Computed values

1. amorphous In-Ga-Zn oxide (In:Ga:Zn = 1:4:1), In atom (bonded to 6 O; 3.35 Å from the defect) at interstitial H (charge -1; as a hydroxyl; nearest metals Ga at 2.2 Å, Ga at 2.7 Å, Ga at 2.7 Å, Ga at 2.8 Å and In at 3.0 Å): LAK on r²SCAN geometries (remark: such values missed their lab check, which had only other elements; a learned potential made the glass; metals trap two of the electrons, and in HSE06 such forms are almost never as stable as charge +1; includes a lasting rearrangement of the glass) nuclear quadrupole interaction constant C_Q(¹¹⁵In) 134 MHz
2. amorphous In-Ga oxide (In:Ga = 3:1), In atom (bonded to 6 O; 3.81 Å from the defect) at an O vacancy (charge +2; the missing O was bonded to 3 In and 1 Ga; nearest metals In at 2.0 Å, In at 2.0 Å, Ga at 2.2 Å, In at 2.6 Å and Ga at 3.7 Å): LAK on r²SCAN geometries (remark: such values missed their lab check, which had only other elements; a learned potential made the glass) nuclear quadrupole interaction constant C_Q(¹¹⁵In) 162 MHz
3. amorphous indium gallium zinc oxide with an atomic ratio of In:Ga:Zn = 3:1:1, In atom (bonded to 5 O; 3.04 Å from the defect) at interstitial H (charge +1; as a hydroxyl; nearest metals In at 2.6 Å, Ga at 2.7 Å, In at 2.7 Å, In at 2.8 Å and In at 2.8 Å): r2SCAN (remark: such values missed their lab check, which had only other elements; a learned potential made the glass) nuclear quadrupole interaction constant C_Q(¹¹⁵In) 170 MHz, EFG tensor asymmetry 0.49
4. amorphous In-Ga oxide (In:Ga = 1:1), In atom (bonded to 6 O; to 7 O without the defect; 2.05 Å from the defect) at an O vacancy (charge +2; the missing O was bonded to 3 In and 1 Ga; nearest metals In at 2.0 Å, In at 2.1 Å, Ga at 2.3 Å, In at 2.5 Å and Ga at 3.3 Å): HSE06 on r²SCAN geometries (remark: such values missed their lab check, which had only other elements; a learned potential made the glass) nuclear quadrupole interaction constant C_Q(¹¹⁵In) 155 MHz
5. amorphous indium gallium zinc oxide with an atomic ratio of In:Ga:Zn = 5:1:6, In atom (bonded to 6 O at 2.12 to 2.26 Å), quenched structure 7, no defects: r2SCAN (remark: such values missed their lab check, which had only other elements; a learned potential made the glass) nuclear quadrupole interaction constant C_Q(¹¹⁵In) -121 MHz, EFG tensor asymmetry 0.58
6. amorphous indium gallium zinc oxide with an atomic ratio of In:Ga:Zn = 1:2:1, In atom (bonded to 5 O at 2.06 to 2.24 Å), quenched structure 5, no defects: r2SCAN (remark: such values missed their lab check, which had only other elements; a learned potential made the glass) nuclear quadrupole interaction constant C_Q(¹¹⁵In) -247 MHz, EFG tensor asymmetry 0.59
7. amorphous indium gallium zinc oxide with an atomic ratio of In:Ga:Zn = 3:2:1, In atom (bonded to 5 O; to 6 O without the defect; 2.88 Å from the defect) at an O vacancy holding one H (charge -1; as H on metal; the missing O was bonded to 2 In and 2 Ga; nearest metals Ga at 1.7 Å, Ga at 1.9 Å, In at 2.9 Å, In at 3.4 Å and In at 3.4 Å): HSE06 on r²SCAN geometries (remark: such values missed their lab check, which had only other elements; a learned potential made the glass; it may ionize in a larger cell; metals trap two of the electrons, and in HSE06 such forms are almost never as stable as charge +1; includes a lasting rearrangement of the glass) nuclear quadrupole interaction constant C_Q(¹¹⁵In) -241 MHz
8. a-InGaO (In:Ga = 2:1), In atom (bonded to 6 O; 3.40 Å from the defect) at an O vacancy holding two H (charge +2; as one H on metal and a hydroxyl; the missing O was bonded to 2 In and 1 Ga; nearest metals Ga at 1.9 Å, In at 2.2 Å, In at 2.2 Å, In at 3.4 Å and In at 3.7 Å): HSE06 on r²SCAN geometries (remark: such values missed their lab check, which had only other elements; a learned potential made the glass; the sign means little, as η is near 1) nuclear quadrupole interaction constant C_Q(¹¹⁵In) 326 MHz
9. a-InZnO (In:Zn = 2:1), In atom (bonded to 5 O at 2.08 to 2.25 Å), quenched structure 7, no defects: HSE06 on r²SCAN geometries (remark: such values missed their lab check, which had only other elements; a learned potential made the glass) nuclear quadrupole interaction constant C_Q(¹¹⁵In) 173 MHz
10. amorphous In-Ga-Zn oxide (In:Ga:Zn = 1:3:2), In atom (neighbours O at 2.12, 2.13, 2.14, 2.22, 2.26 and 2.27 Å; nearest metal Zn at 2.98 Å; 3.53 Å from the defect) at an O vacancy (charge +2; the missing O was bonded to 2 Ga; nearest metals Ga at 1.6 Å, Ga at 2.7 Å, Zn at 2.8 Å, Ga at 3.1 Å and In at 3.5 Å): r2SCAN (remark: such values missed their lab check, which had only other elements; a learned potential made the glass; includes a lasting rearrangement of the glass) nuclear quadrupole interaction constant C_Q(¹¹⁵In) 143 MHz, EFG tensor asymmetry 0.71
11. amorphous indium gallium zinc oxide with an atomic ratio of In:Ga:Zn = 4:1:1, In atom (bonded to 5 O and 1 H; to 6 O without the defect; 1.98 Å from the defect) at interstitial H (charge -1; as H on metal; nearest metals Ga at 1.6 Å, In at 2.0 Å, In at 3.1 Å, In at 3.3 Å and In at 3.4 Å): HSE06 on r²SCAN geometries (remark: such values missed their lab check, which had only other elements; a learned potential made the glass; usually not the lowest form at this charge; includes a lasting rearrangement of the glass) nuclear quadrupole interaction constant C_Q(¹¹⁵In) 216 MHz
12. amorphous In2O3, In atom (with a share of the trapped electrons; neighbours O at 2.11, 2.15, 2.24 and 2.38 Å; nearest metal In at 3.15 Å; 2.01 Å from the defect) at an O vacancy (charge 0; the missing O was bonded to 4 In; nearest metals In at 2.0 Å, In at 2.1 Å, In at 2.3 Å, In at 2.8 Å and In at 3.4 Å): HSE06 on r²SCAN geometries (remark: such values missed their lab check, which had only other elements; a learned potential made the glass; the structure isn't a minimum in HSE06; it may ionize in a larger cell) nuclear quadrupole interaction constant C_Q(¹¹⁵In) 366 MHz, EFG tensor asymmetry 0.69